DFT results

formula; space group; system; method; result
YSi3; No. 139; Mo substituting for Y (12-fold site), on 1 of 8 sublattice sites; r²SCAN; "lattice constant a 7.223 Å; c lattice constant 10.53 Å; average distance from the dopant site to its 12 nearest neighbors 2.811 Å; volume change per atom -2.693 %"
Ca3Pt4Si2; No. 12; -; r²SCAN; "lattice constant a 10.60 Å; b lattice parameter 4.248 Å; c lattice constant 8.379 Å"
ordered InP0.75As0.25; No. 25; Ge substituting for As, on 1 of 4 sublattice sites; r²SCAN; "lattice constant a 4.207 Å; b lattice parameter 8.429 Å; c lattice constant 5.964 Å; average distance from the dopant site to its 4 nearest neighbors 2.591 Å; volume change per atom 0.082 %"
KTeOF3; No. 4; -; PBEsol; "lattice constant a 6.030 Å; c lattice constant 7.801 Å; ∠(a, c) of the conventional cell 91.47 deg"